## V₃WTi₂C₆ (space group C2/m, No. 12)
SevenNet-0 (machine-learned potential) results
enthalpy of formation: -0.6 eV per atom

## Mn₄Fe₈CoNi (space group C2, No. 5)
DFT-PBEsol results
remark: doubtful
enthalpy of formation: 0.0 eV per atom

## SrCu₂O₂ (space group I4₁/amd, No. 141), -2% biaxial strain in the (100) plane
DFT-HSE06 results
calculated lowest direct band-gap energy E_dir: 3.207 eV
reciprocal of the direction-averaged inverse hole effective mass: 0.839 m0
elastic strain energy: 6.722 meV per atom
average in-plane stress (tensile positive): -3.693 GPa
experimental value: unstrained SrCu2O2 (I41/amd): band gap = 3.3 eV (298 K)

## Ag₃BiO₄ (space group P4̄3m, No. 215)
DFT-PBEsol results
remark: without LO-TO splitting
maximum zone-center phonon frequency (no LO-TO splitting): 469 cm-1

## cubic perovskite SrTaO₃, +4.5% biaxial strain in the (110) plane
r²SCAN+SOC results
mean atomic volume: 14 Å3/atom

## Ti6C3S2 (space group C2/m), +1% biaxial strain in the (100) plane
PBEsol+DMFT results
largest persistent d-electron local moment in the paramagnet: 0.096 Bohr magnetons
largest instantaneous d-shell magnetic moment: 1.560 Bohr magnetons
quasiparticle mass enhancement factor m*/m_b: 1.141

## C₂₈H₁₄O₆ (space group P2₁/c, No. 14)
MVS results
reciprocal of the direction-averaged inverse hole effective mass: 2.974 m0

## Rb2I3BrF2 (space group I4mm)
N12 results
calculated lowest direct band-gap energy E_dir: 1.360 eV